Simulation summary

1. HfZr2Ge (space group P42/n), (111) surface: PBEsol surface energy 1.99 J/m²
2. Be2GeTe4 (space group P-42c): r2SCAN+rVV10 magnetic moment 0.00 μB per atom
3. WAl12 (space group P3): r²SCAN formation energy -0.05 eV per atom
4. Rh2As (space group Fm-3m), (111) surface: r²SCAN work function 4.69 eV